First-principles data

At the transition-state theory on ωB97M-V//r2SCAN+rVV10 level, the reaction O-H* + Mo(NtBu)2(NMe2)2 → O-Mo(NtBu)2(NMe2)* + HNMe2 (Mo(NtBu)2(NMe2)2 = bis(tert-butylimido)bis(dimethylamido)molybdenum) on amorphous HfO₂ with 6.7 OH/nm² (2.39 nm² cell, gas at 10 Pa) (remark: not checked against measurements; one patch of a glass that a learned potential made) shows an activation energy from the local Arrhenius slope for gaseous product desorption at 250 °C of 0.93 eV and a decadic logarithm of the rate constant for release of the gaseous product from the surface in s⁻¹ at 250 °C of 11.0. At the transition-state theory on HSE06-D3(BJ)//r2SCAN+rVV10 level, the reaction C2F3O2* + H2O → CF3COOH + OH* at a full inhibitor layer of CF3COOH (bound by CF3COOH + OH* → C2O2F3* + H2O; 3.4 per nm²) on amorphous SiO₂ with 4.1 OH/nm² (1.45 nm² cell, gas at 10 Pa) (remark: r2SCAN+rVV10 missed its lab check on layers' densities and losses; one patch of a glass that a learned potential made; the slab has a lower form; with estimated vibrations) shows an activation energy from the local Arrhenius slope for gaseous product desorption at 250 °C of 0.59 eV and a decadic logarithm of the rate constant for release of the gaseous product from the surface in s⁻¹ at 250 °C of 11.5.